Computed values

[PBEsol] MgCdZn2Te4 (magnesium cadmium zinc telluride) [R3m]: average electron effective mass = 0.09 m₀
[rVV10] GaCl [C2/m], sheet, 2 layers: average electron effective mass = 0.04 m₀
[MS-B86bl] Mn2NiO8 (manganese nickel oxide) [P-3]: average electron effective mass = 1.68 m₀
[OFR2] TiNiGe half-Heusler: average electron effective mass = 0.97 m₀
[PBEsol] Zr4Au4AlGa3 intermetallic [P-43m]: average electron effective mass = 0.36 m₀
[PBEsol] B2NP [Pmc2_1]: average electron effective mass = 0.37 m₀
[rev-vdW-DF2] PtTeCl2 [P-1]: average electron effective mass = 0.45 m₀
[N12] MgHgZn6SeSTe6 [Cm]: average electron effective mass = 0.11 m₀
[PBEsol] Sn2LaBi3Pb2O12 [R3]: average electron effective mass = 1.11 m₀
[r2SCAN] Ba2ZnO3 (barium zinc oxide) [C2/c]: average electron effective mass = 0.38 m₀
[r2SCAN+D3(BJ)] WMoS2Se2 [Pmc2_1], 2D sheet, 1 layer thick: average electron effective mass = 0.40 m₀
[r2SCAN] Au3TaSe2S2 [Cmm2]: average electron effective mass = 0.21 m₀